Computed values

[rev-vdW-DF2] CH2OH* → CHOH* + H* on the Si-terminated NiSi2(111) surface (remark: this method missed its lab check): barrier height from the adsorbed reactant to the transition state = 1.45 eV